Simulation summary

crystal, case, theory, remark, result
bare W(110), "one impact of a neutral 50 eV Ar atom, incident at 75° from the normal, on a line that passes 1.83 Å from W at the top and 1.43 Å from W at the top, slab at 0 K, depths below the host's highest atom, negative above it", r2SCAN molecular dynamics, "one trajectory, not a mean", kinetic energy of the projectile (at 25.9 fs) 49.88 eV; kinetic energy of the projectile (at 30.1 fs) 49.79 eV; kinetic energy of the projectile (at 63.9 fs) 47.47 eV; kinetic energy of the projectile (at 78.6 fs) 45.94 eV; kinetic energy of the projectile (at 89.9 fs) 47.46 eV; kinetic energy of the projectile (at 119.6 fs) 49.18 eV
"reconstructed, unterminated β-Si3N4(0001) slab", "one impact of a neutral 25 eV Ar atom, normal incidence, aimed at a point 0.1 Å from the middle of the widest gap between the top atoms, trajectory passing 0.24 Å from N 1.7 Å below the top and 1.54 Å from Si 1.9 Å below the top, slab at 0 K, depth measured down from the host's highest atom, negative above it", r2SCAN molecular dynamics, "one trajectory, not a mean", kinetic energy of the projectile (at 1.2 fs) 25.02 eV; kinetic energy of the projectile (at 7.1 fs) 24.70 eV; kinetic energy of the projectile (at 13.1 fs) 22.30 eV; kinetic energy of the projectile (at 20 fs) 12.19 eV; kinetic energy of the projectile (at 21.6 fs) 9.44 eV; kinetic energy of the projectile (at 34.4 fs) 1.13 eV
adsorbate-free buckled-dimer Si(100)-p(2×2) surface, "one impact of a neutral 75 eV Ar atom, 0° incidence, aimed 0.1 Å from the midpoint of the widest opening between the uppermost atoms, line of flight 2.00 Å from a Si atom lying 1.4 Å beneath the top and 0.10 Å from another Si atom lying 2.7 Å beneath the top, T_slab = 0 K, depths below the topmost host atom (negative above)", r2SCAN molecular dynamics, "one trajectory, not a mean", kinetic energy of the projectile (at 22.2 fs) 19.15 eV; kinetic energy of the projectile (at 23.1 fs) 11.55 eV; kinetic energy of the projectile (at 141.1 fs) 0.37 eV; kinetic energy of the projectile (at 290.4 fs) 0.53 eV; kinetic energy of the projectile (at 494.4 fs) 0.59 eV; kinetic energy of the projectile (at 623.4 fs) 0.92 eV
rearranged form of amorphous Al2O3 with F, "one impact of a neutral 25 eV H atom, incident along the normal, aimed at a point 0.1 Å from the highest Al atom, on a line that passes 0.84 Å from F 1.3 Å above the top and 0.10 Å from Al at the top, slab at 0 K, depths below the host's highest atom, negative above it", r2SCAN molecular dynamics, "one trajectory, not a mean; a learned potential made the glass", kinetic energy of the projectile (at 0.1 fs) 25.01 eV; kinetic energy of the projectile (at 1 fs) 24.99 eV; kinetic energy of the projectile (at 2 fs) 24.76 eV; kinetic energy of the projectile (at 2.9 fs) 23.90 eV; kinetic energy of the projectile (at 3.8 fs) 21.84 eV; kinetic energy of the projectile (at 4.9 fs) 12.57 eV
pristine copper (110) surface, "one impact of a neutral 25 eV Ar atom, incident at 90° to the surface plane, undeflected path 1.25 and 1.01 Å from Cu atoms at the top and 1.1 Å below it, respectively, target temperature 0 K, depth increasing inward from the highest host atom", r2SCAN molecular dynamics, "one trajectory, not a mean", kinetic energy of the projectile (at 1.2 fs) 25.03 eV; kinetic energy of the projectile (at 7.1 fs) 25.03 eV; kinetic energy of the projectile (at 13 fs) 24.91 eV; kinetic energy of the projectile (at 19 fs) 24.20 eV; kinetic energy of the projectile (at 25.1 fs) 20.47 eV; kinetic energy of the projectile (at 32.3 fs) 13.02 eV
monolayer of MoS2, "one impact of a neutral 5 eV O atom, incident along the normal, aimed at a point 0.1 Å from the highest Mo atom, on a line that passes 1.77 Å from S at the top and 1.80 Å from S at the top, slab at 0 K, at the moment of the greatest force on the projectile", r2SCAN molecular dynamics, "the total energy wasn't well conserved; one trajectory, not a mean", kinetic energy of the projectile 0.26 eV
rearranged form of amorphous SiO2 with F, "one impact of a neutral 50 eV Ar atom, incident along the normal, on a line that passes 0.81 Å from F at the top and 1.47 Å from Si 1.3 Å below the top, slab at 0 K, at the moment of the greatest force on the projectile", r2SCAN molecular dynamics, "the total energy wasn't well conserved; one trajectory, not a mean; a learned potential made the glass", kinetic energy of the projectile 28.90 eV
"fluorinated monoclinic HfO2(-111), with 18.3 F per nm², after adding 6.1 HF per nm²", "one impact of a neutral 50 eV Ar atom, perpendicular impact on a slab at 0 K, lateral offsets of 1.12 Å from H lying 2.2 Å below the uppermost host atom and 0.58 Å from O lying 2.9 Å below it, depth negative above that atom", r2SCAN molecular dynamics, "the total energy wasn't well conserved; one trajectory, not a mean", kinetic energy of the projectile (at 0.8 fs) 50.01 eV; kinetic energy of the projectile (at 5 fs) 49.99 eV; kinetic energy of the projectile (at 9.2 fs) 49.94 eV; kinetic energy of the projectile (at 13.4 fs) 49.93 eV; kinetic energy of the projectile (at 17.6 fs) 49.96 eV; kinetic energy of the projectile (at 21.8 fs) 49.86 eV
freestanding 1LG, "one impact of a neutral 50 eV Ar atom, perpendicular impact on a slab at 0 K, lateral offsets of 1.10 and 1.11 Å from two uppermost C atoms, depth positive below the highest host atom and negative above", r2SCAN molecular dynamics, "one trajectory, not a mean", kinetic energy of the projectile (at 30.8 fs) 3.54 eV; kinetic energy of the projectile (at 50.4 fs) 1.20 eV; kinetic energy of the projectile (at 131.9 fs) 0.74 eV; kinetic energy of the projectile (at 224 fs) 0.87 eV; kinetic energy of the projectile (at 310.5 fs) 1.35 eV; kinetic energy of the projectile (at 355.4 fs) 1.57 eV